1,3-dimethylimidazol-2-ylidene adsorbed on methylated amorphous SiO2 with 2.8 × 10¹⁴ Si-CH3/cm² and 1.4 × 10¹⁴ OH/cm² (SiOCH model) (1.45 nm² periodic slab model) was studied in transition-state theory on ωB97M-V//r2SCAN+rVV10 (remark: not checked against measurements; one patch of a glass that a learned potential made; the slab may have a lower form), where its Arrhenius activation energy of molecular desorption (250 °C) equals 1.06 eV, its log10 of the rate constant of molecular desorption in s⁻¹ (150 °C) equals 4.6, its log10 of the rate constant of molecular desorption in s⁻¹ (250 °C) equals 7.1, its log10 of the rate constant of molecular desorption in s⁻¹ (350 °C) equals 8.7 and its log10 of the rate constant of molecular desorption in s⁻¹ (450 °C) equals 9.8.

Within transition-state theory on r2SCAN+rVV10, bis(cyclopentadienyl)ruthenium adsorbed on a full inhibitor layer of acetylacetone (enol) (bound by Hacac → C5H7O2* + ½ H2; 3.4 per nm²) on clean TiN(100) (1.78 nm² periodic slab model) (remark: not checked against measurements; with estimated vibrations) is found to have a Arrhenius activation energy of molecular desorption (250 °C) of 0.47 eV, a log10 of the prefactor of molecular desorption in s⁻¹ (250 °C) of 16.3, a log10 of the rate constant of molecular desorption in s⁻¹ (150 °C) of 10.7, a log10 of the rate constant of molecular desorption in s⁻¹ (250 °C) of 11.8 and a log10 of the rate constant of molecular desorption in s⁻¹ (350 °C) of 12.5.

Within transition-state theory on optB88-vdW//r2SCAN+rVV10, bis(2,4-dimethylpentadienyl)ruthenium adsorbed on a full inhibitor layer of acetylacetone (enol) (bound by Hacac → C5H7O2* + ½ H2; 2.5 per nm²), less one molecule per cell, on bare Ru(0001) surface (1.57 nm² periodic slab model) (remark: not checked against measurements; with estimated vibrations) is found to have a Arrhenius activation energy of molecular desorption (250 °C) of 1.09 eV, a log10 of the rate constant of molecular desorption in s⁻¹ (150 °C) of 5.9, a log10 of the rate constant of molecular desorption in s⁻¹ (250 °C) of 8.4 and a log10 of the rate constant of molecular desorption in s⁻¹ (350 °C) of 10.1.

Within transition-state theory on r2SCAN+rVV10, Hf(NO3)4 adsorbed on β-Si3N4(0001) slab carrying 6.0 OH and 6.0 NH surface groups per nm² (1.50 nm² periodic slab model) (remark: not checked against measurements; includes a surface proton's move; the slab has a lower form) is found to have a Arrhenius activation energy of molecular desorption (250 °C) of 1.73 eV, a log10 of the prefactor of molecular desorption in s⁻¹ (250 °C) of 19.2, a log10 of the rate constant of molecular desorption in s⁻¹ (150 °C) of -1.5, a log10 of the rate constant of molecular desorption in s⁻¹ (250 °C) of 2.5, a log10 of the rate constant of molecular desorption in s⁻¹ (350 °C) of 5.2 and a log10 of the rate constant of molecular desorption in s⁻¹ (450 °C) of 7.1.

Within transition-state theory on rev-vdW-DF2//r2SCAN+rVV10, MoOCl4 adsorbed on hydroxylated m-ZrO2(-111) slab carrying 4.5 bridging OH per nm² (1.33 nm² periodic slab model) (remark: not checked against measurements; includes a rearrangement of the surface) is found to have a Arrhenius activation energy of molecular desorption (250 °C) of 1.92 eV, a log10 of the rate constant of molecular desorption in s⁻¹ (150 °C) of -4.6, a log10 of the rate constant of molecular desorption in s⁻¹ (250 °C) of -0.2, a log10 of the rate constant of molecular desorption in s⁻¹ (350 °C) of 2.8 and a log10 of the rate constant of molecular desorption in s⁻¹ (450 °C) of 4.9.

1-hexyne adsorbed on amorphous Al2O3 surface with an OH density of 7.2 nm⁻² (1.11 nm² periodic slab model) was studied in transition-state theory on optB88-vdW//r2SCAN+rVV10 (remark: not checked against measurements; includes a surface proton's move; one patch of a glass that a learned potential made; the slab has a lower form), where its Arrhenius activation energy of molecular desorption (250 °C) equals 0.86 eV, its log10 of the rate constant of molecular desorption in s⁻¹ (150 °C) equals 6.9, its log10 of the rate constant of molecular desorption in s⁻¹ (250 °C) equals 8.8, its log10 of the rate constant of molecular desorption in s⁻¹ (350 °C) equals 10.2 and its log10 of the rate constant of molecular desorption in s⁻¹ (450 °C) equals 11.1.

Tricarbonyl(trimethylenemethane)ruthenium adsorbed on a full inhibitor layer of (dimethylamino)trimethylsilane (bound by SiMe3(NMe2) + H* → SiC3H9* + C2H7N; 2.8 per nm²), less one molecule per cell, on model native oxide of Cu: Cu2O(100), bridging OH coverage 5.6 per nm² (1.43 nm² periodic slab model) was studied in transition-state theory on optB88-vdW//r2SCAN+rVV10 (remark: not checked against measurements; with estimated vibrations), where its Arrhenius activation energy of molecular desorption (250 °C) equals 0.78 eV, its log10 of the rate constant of molecular desorption in s⁻¹ (150 °C) equals 8.2, its log10 of the rate constant of molecular desorption in s⁻¹ (250 °C) equals 10.0 and its log10 of the rate constant of molecular desorption in s⁻¹ (350 °C) equals 11.2.

Trimethylamine adsorbed on amorphous HfO2 surface with an OH density of 6.7 nm⁻² (1.19 nm² periodic slab model) was studied in transition-state theory on rev-vdW-DF2//r2SCAN+rVV10 (remark: not checked against measurements; one patch of a glass that a learned potential made), where its Arrhenius activation energy of molecular desorption (250 °C) equals 0.85 eV, its log10 of the rate constant of molecular desorption in s⁻¹ (150 °C) equals 7.0, its log10 of the rate constant of molecular desorption in s⁻¹ (250 °C) equals 9.0, its log10 of the rate constant of molecular desorption in s⁻¹ (350 °C) equals 10.3 and its log10 of the rate constant of molecular desorption in s⁻¹ (450 °C) equals 11.2.